DFT results

At the r2SCAN meta-GGA level, BaCu$_{7}$Ga$_{6}$ (space group Ibam) shows a mean energy for a set of vacant lattice sites of 0.66 eV.
According to r2SCAN meta-GGA, Sr5Sb3 (space group P63/mcm) has a mean energy for a set of vacant lattice sites of 1.05 eV.
At the r2SCAN meta-GGA level, Hf$_{2}$Ge (space group I4/mcm) shows a mean energy for a set of vacant lattice sites of 3.32 eV.
According to r2SCAN meta-GGA, Cu2HfGa (space group P63/mmc) has a mean energy for a set of vacant lattice sites of 1.63 eV.
At the r2SCAN meta-GGA level, Sr2MgAg2 (space group C2/c) shows a mean energy for a set of vacant lattice sites of 1.02 eV.
At the r2SCAN meta-GGA level, PdCu$_{7}$ (space group Cmmm) shows a mean energy for a set of vacant lattice sites of 1.15 eV.
According to r2SCAN meta-GGA, Co$_{2}$MnAl (space group Fm-3m) has a mean energy for a set of vacant lattice sites of 1.66 eV.
According to r²SCAN+rVV10, La$_{3}$MgBi$_{5}$ (space group P6$_{3}$/mcm) has a mean energy for a set of vacant lattice sites of 1.13 eV.
At the r2SCAN meta-GGA level, Mn2Fe3Al4 (space group P-3m1) shows a mean energy for a set of vacant lattice sites of 0.29 eV.
At the r2SCAN meta-GGA level, ErPt$_{2}$Cu (space group P4/mmm) shows a mean energy for a set of vacant lattice sites of 1.33 eV.
At the r2SCAN meta-GGA level, orthorhombic ordered TmGe0.75Si0.25 (space group No. 25) shows a mean energy for a set of vacant lattice sites of 1.82 eV.
At the r2SCAN meta-GGA level, Cu3Au-type Sc$_{3}$In shows a mean energy for a set of vacant lattice sites of 1.78 eV.
At the r2SCAN meta-GGA level, Ni$_{2}$Ir (space group I4/mmm) shows a mean energy for a set of vacant lattice sites of 1.57 eV.
According to r2SCAN meta-GGA, La3Cu4 (space group Cmcm) has a mean energy for a set of vacant lattice sites of 0.87 eV.
At the r2SCAN meta-GGA level, LaMg$_{4}$Al$_{2}$ (space group P4$_{2}$/mnm) shows a mean energy for a set of vacant lattice sites of 1.10 eV.
According to r2SCAN meta-GGA, Rh5Ge2Si (space group Pbam) has a mean energy for a set of vacant lattice sites of 0.99 eV.
At the r2SCAN meta-GGA level, Pt4BeZn3 (space group P4/mmm) shows a mean energy for a set of vacant lattice sites of 1.02 eV.
At the HSEsol level, LaMgGa (space group P-62m) shows a mean energy for a set of vacant lattice sites of 2.03 eV.
According to r2SCAN meta-GGA, Ni$_{2}$Si$_{3}$ (space group P6$_{3}$/mmc) has a mean energy for a set of vacant lattice sites of 1.68 eV.
According to r2SCAN meta-GGA, Ca$_{2}$CuGe (space group P2$_{1}$/m) has a mean energy for a set of vacant lattice sites of 1.10 eV.
According to r2SCAN meta-GGA, Mn$_{3}$Ge$_{5}$ (space group P-4n2) has a mean energy for a set of vacant lattice sites of 0.69 eV.
According to r2SCAN meta-GGA, Sr$_{3}$In$_{4}$Al$_{2}$ (space group Cm) has a mean energy for a set of vacant lattice sites of 0.91 eV.
At the r2SCAN meta-GGA level, ScCoGe (space group Pnma) shows a mean energy for a set of vacant lattice sites of 2.23 eV.
According to r2SCAN meta-GGA, SrZn4 (space group Cmcm) has a mean energy for a set of vacant lattice sites of 0.98 eV.
According to r2SCAN meta-GGA, FeNi4Zn3 (space group P4/mmm) has a mean energy for a set of vacant lattice sites of 1.18 eV.
At the r2SCAN meta-GGA level, GdAlSi (space group I4$_{1}$md) shows a mean energy for a set of vacant lattice sites of 1.22 eV.
At the r2SCAN meta-GGA level, PtSn$_{2}$ (space group Pnnm) shows a mean energy for a set of vacant lattice sites of 1.66 eV.
According to r2SCAN meta-GGA, ScMn$_{6}$GaSn$_{5}$ (space group P-6m2) has a mean energy for a set of vacant lattice sites of 1.11 eV.
According to r2SCAN meta-GGA, Fe$_{2}$Be (space group I4/mcm) has a mean energy for a set of vacant lattice sites of 1.81 eV.
According to r2SCAN meta-GGA, Pd2CuAl4 (space group P4/mmm) has a mean energy for a set of vacant lattice sites of 0.91 eV.
At the r2SCAN meta-GGA level, SrCu4Si (space group Cmmm) shows a mean energy for a set of vacant lattice sites of 1.07 eV.
At the r2SCAN meta-GGA level, Sr$_{2}$ZnSi (space group Amm2) shows a mean energy for a set of vacant lattice sites of 1.22 eV.